{"compound": "elemental silicon-I", "system": "Ta(i), charge 0, spin 1/2, about C3v symmetry, nucleus: Si with 4 Si at 2.32 to 2.40 Å and 1 Ta at 2.52 Å, 2.52 Å from the atom with the most spin", "method": "DD-PBE0 on HSE06 geometries", "remark": "sensitive to the k-mesh; the isotropic part lacks core polarization", "A_iso(²⁹Si) [MHz]": 10.5, "axial component b of the ²⁹Si hyperfine tensor (A∥ = a + 2b) [MHz]": -1.37}